DFT results

A Ga atom (with a share of the trapped electrons; neighbours O at 1.89, 1.89 and 1.95 Å; nearest metal Zn at 2.53 Å; 1.45 Å from the defect) at an O vacancy (charge 0; the missing O was bonded to 1 In, 1 Ga and 2 Zn; nearest metals Ga at 1.5 Å, Zn at 1.8 Å, In at 2.3 Å, Zn at 2.6 Å and Ga at 3.4 Å) in amorphous phase of InGaZnO4 (270 K/ps quench) was studied in LAK on r2SCAN geometries (remark: such values missed their lab check; a learned potential made the glass; the structure isn't a minimum in HSE06; includes a lasting rearrangement of the glass), where its ⁷¹Ga NMR quadrupolar coupling parameter C_Q equals -24.6 MHz and its quadrupolar asymmetry parameter ηQ equals 0.28.